DFT results

We ran DFT-r2SCAN on a defect pair of a vacant arsenic site and carbon substituting for arsenic (Va_As–C_As) in zinc-blende GaAs (#216) (charge 0, C1 symmetry, local vibrational mode: the highest of 3, mainly a stretch of Ga-C) and found that its harmonic isotope shift ν(¹³C) − ν(¹²C) for substitution of the defect C atom is -22.4 cm^-1. When a defect pair of antimony substituting for silicon and boron substituting for silicon (Sb_Si–B_Si) in zinc-blende SiGe (an ordered alloy, charge 0, Cs symmetry, local vibrational mode: the highest of 3) is calculated with DFT-r2SCAN, the harmonic vibrational frequency shift on substituting ¹⁰B for the defect's ¹¹B is 25.3 cm^-1. We ran DFT-r2SCAN on a defect pair of interstitial oxygen and interstitial fluorine (O_i–F_i) in diamond-cubic Ge (#227) (at the measured lattice, charge -1, Cs symmetry, local vibrational mode: the 2nd highest of 2) (remark: the cell may be too small) and found that its harmonic wavenumber shift Δν on substituting ¹⁸O for ¹⁶O at the defect's oxygen site is -18.6 cm^-1. When C on S's site next to W on Mo's site in 2H-MoS2 (P63/mmc) (2H polytype, at the measured lattice, charge 0, Cs symmetry, local vibrational mode: the 3rd highest of 3) is calculated with DFT-r2SCAN, the harmonic isotope shift ν(¹³C) − ν(¹²C) for substitution of the defect C atom is -20.7 cm^-1. We ran DFT-r2SCAN on Mg on Si's site next to Si on C's site in 4H-SiC (P63mc) (4H polytype, charge +3, Cs symmetry, local vibrational mode: the highest of 4, mainly a stretch of C-Si, in a phonon gap) (remark: its lab check passed, but had no case like this) and found that its change in harmonic wavenumber when the defect's silicon-28 atom is replaced by silicon-30 is -2.2 cm^-1. We ran DFT-r2SCAN on Si on Hf's site next to a vacancy of O in HfZrO4 (Pc) (polar orthorhombic phase, Hf and Zr in alternate (001) planes, charge +2, at a 3-fold site of O, C1 symmetry, local vibrational mode: the highest of 2, mainly a stretch of O-Si) (remark: its lab check passed, but had no case like this) and found that its change in harmonic wavenumber when the defect's silicon-28 atom is replaced by silicon-30 is -7.4 cm^-1 and its Δω_harm (¹⁶O → ¹⁸O at an O site 1.67 Å from the defect Si) is -19.9 cm^-1. When a defect pair of manganese substituting for gallium and boron substituting for gallium (Mn_Ga–B_Ga) in wurtzite GaN (charge +2, Cs symmetry, local vibrational mode: the 4th highest of 8 found about its light atoms, mostly of atoms other than the defect's B, in a phonon gap) is calculated with DFT-r2SCAN (remark: its lab check passed, but had no case like this), the harmonic ¹⁴N → ¹⁵N isotope shift for an N atom 1.53 Å from the defect B atom is -8.6 cm^-1. We ran DFT-r2SCAN on a defect pair of interstitial hydrogen and hafnium substituting for yttrium (H_i–Hf_Y) in cubic Y2O3 (#206) (charge -1, C1 symmetry, local vibrational mode: the 3rd highest of 3) and found that its deuterium isotopic shift Δν in the harmonic approximation (D substituted for the defect H) is -245.5 cm^-1 and its harmonic frequency ratio r = ω(H)/ω(D) for deuterium substitution of the defect's hydrogen is 1.354.